Calculated properties

At the r2SCAN+rVV10 level, ordered In₀.₅Ga₁.₅Se₃ (P1) shows a cell volume per atom of 26 Å³/atom.

According to r²SCAN, ScTaGe (I4/mmm) (remark: the magnetic order is undecided) has a net spin moment of 0.0 Bohr magnetons per atom.

At the r²SCAN level, a (110)-oriented NaSrBiO₄ surface (P4₁22) shows a surface energy per unit area of 0.7 J/m^2.

According to r2SCAN+rVV10, Hf₂PNS (R3̄m) has a crystallographic density D_x of 8.31 g cm⁻³, a formation energy with respect to competing phases of 220 meV atom⁻¹, a cohesive energy per atom of 6.50 eV atom⁻¹ and a DOS at the Fermi level of 0.18 per eV per atom.

At the r²SCAN level, Co₃Rh₂Pt (P6₃22) shows a cell volume per atom of 13 Å³/atom.

According to r²SCAN, SrRu₂O₄ (I4₁) has a crystallographic density D_x of 6.28 g cm⁻³, a formation energy with respect to competing phases of 116 meV atom⁻¹ and a cohesive energy per atom of 5.28 eV atom⁻¹.

According to r2SCAN+rVV10, R-Nb₂O₅ (C2/m) has a ΔE_f of -2.9 eV atom⁻¹. In the lab, Nb2O5 (Ta2O5 type) shows a formation enthalpy of -1904 kJ/mol (298 K).

At the LAK level, Sc₄C₃ (I4̄3d) shows a crystallographic density D_x of 3.78 g cm⁻³.

According to r²SCAN, the (100) surface of Zn2Co3AlS8 (P-43m) (no spin) has a surface energy per unit area of 0.8 J/m^2.

According to r2SCAN+rVV10, PbTa₂S₇ (C2/m) has a net spin moment of 0.0 Bohr magnetons per atom.

At the r²SCAN level, BeMnF₆ (Imm2) shows a first-step weight loss due to F₂ release of 10.7 %.

At the r²SCAN level, CaAl₂HfO₆ (I4₁/a) shows a net spin moment of 0.0 Bohr magnetons per atom.

According to r2SCAN+rVV10, Ga₂MoO₆ (Pbcn) has a net spin moment of 0.0 Bohr magnetons per atom.

At the spin-polarised G0W0 from HSE06 level, Ni₆MnFe₂Si₃O₁₆ (R3m) (start: HSE06) shows an E(lowest unoccupied d) − E_CBM (G₀W₀/HSE06) of 0.00 eV.

According to r2SCAN+rVV10, Mn₅CoP₅ (Cmc2₁) has a ΔE_f of -0.5 eV atom⁻¹.

According to r²SCAN, Zn2Sc2O5 (P21) has a crystallographic density D_x of 4.70 g cm⁻³, a formation energy with respect to competing phases of 46 meV atom⁻¹ and a cohesive energy per atom of 5.62 eV atom⁻¹.

According to r2SCAN+U, Cu₃MnO₄ (P4̄3m) has a net spin moment of 0.2 Bohr magnetons per atom.

At the r²SCAN level, Pt₂TeO₆ (P31m) shows a crystallographic density D_x of 9.00 g cm⁻³, a formation energy with respect to competing phases of 139 meV atom⁻¹ and a cohesive energy per atom of 4.04 eV atom⁻¹.

At the r²SCAN level, Ca₃ZrO₅ (C2/m) shows a cell volume per atom of 15 Å³/atom.

At the G0W0 from r2SCAN (with r2SCAN's spin-orbit coupling added) level, PbF2 (I4/mmm) shows a theoretical E_g^dir (G0W0+SOC) of 4.98 eV and a theoretical difference between the direct and fundamental band gaps (G0W0+SOC) of 0.00 eV.

At the r2SCAN+U+rVV10 level, FeOBr (Pmmn) shows a net magnetic moment per magnetic atom with unconstrained spin directions of 0.00 μ_B.

At the r2SCAN+rVV10 level, Mn₂Au₃Sb₃ (Imm2) shows a cell volume per atom of 23 Å³/atom.

At the r2SCAN+rVV10 level, V₃AlBi (R3m) (remark: the magnetic order is undecided) shows a maximum atomic magnetic moment μ_max of 2.00 μ_B, a spontaneous magnetization of 0.08 T and an unsigned degree of spin polarisation at E_F of 24 %.

At the r2SCAN+U level, Co7TaO12 (P1) shows a maximum atomic magnetic moment μ_max of 2.97 μ_B, a spontaneous magnetization of 0.12 T and an energy of the lowest non-ferromagnetic order relative to the ferromagnetic state of -26 meV per magnetic atom.

At the r2SCAN+U level, CaBiFeO₄ (Pnma) shows a cell volume per atom of 15 Å³/atom.

At the HSE level, InOsO4 (Pnc2) shows a theoretical direct gap E_g^dir of 1.87 eV.

According to r²SCAN, 9R-BaRuO₃ has a negative of the reaction energy for O₂ uptake of 2.09 eV per molecule and a gravimetric O₂ uptake in the first step of 3.4 %.

According to r2SCAN+rVV10, a (0001)-oriented Zn₂SnSb₂Te surface (P3m1) has a surface energy per unit area of 0.4 J/m^2.

At the r²SCAN level, La₄FeCo₂NiSi₄ (P4̄2m) shows a cell volume per atom of 20 Å³/atom.

According to HSE, orthorhombic YFeO₃ has a maximum atomic magnetic moment μ_max of 3.98 μ_B, a spontaneous magnetization of 0.00 T and an energy of the lowest non-ferromagnetic order relative to the ferromagnetic state of -189 meV per magnetic atom. When it is measured, the saturation magnetisation is 0.0106 T (orthoferrite, weak net moment of canted antiferromagnet).

At the r²SCAN level, TiMnGe (P6̄2m) shows a bulk modulus K of 115 GPa.

According to HSE, MnAlO₃ (Pnma) (remark: the magnetic order is undecided) has a maximum atomic magnetic moment μ_max of 3.37 μ_B and a spontaneous magnetization of 0.00 T.